{"compound": "STeW", "system": "isolated sheet, biaxially strained in plane by -0.5%", "method": "PBE0@PBE", "calculated E_g^dir [eV]": 2.737}
{"compound": "Cd2SnGeO6", "space_group": "R3", "system": "on the lattice of Zn2SnGeO6", "method": "SevenNet-l3i5+D3(BJ) (machine-learned potential)", "bulk elastic modulus [GPa]": 254}